Computed values

Q: What does TASK give for a nitrogen dangling bond with two Si neighbours and one Al neighbour plus an added F atom, near the interface of Si₃N₄ grown on the polar faces of Al₀.₂₅Ga₀.₇₅N (a-Si₃N₄, 1.1 Å from interface 1 on metal-polar Al₀.₂₅Ga₀.₇₅N(0001)) (remark: one site in one model; shallow levels aren't counted; a lower structure may be missing; the passivant doesn't stay bonded at the defect; the defect moves or rebonds away from this site; a nearby site is lower; a lower state of another sort isn't counted)?
A: The stable defect charge at EF − EV = 0, with EV that of Al₀.₂₅Ga₀.₇₅N is 0.00 e and the lowest-energy charge state with the Fermi level at the Al₀.₂₅Ga₀.₇₅N CBM is -2 e.